Simulation summary

r²SCAN predicts that Ca2Pt3Si5 (Ibam) has a cell volume per atom of 17.2 Å3/atom.
DD-r2SCANH gives KH2PO4 (Fdd2) a calculated VBM–CBM gap of 10.37 eV. Experimentally, KH2PO4 (I-42d) has a band gap of 6.95 eV (298 K).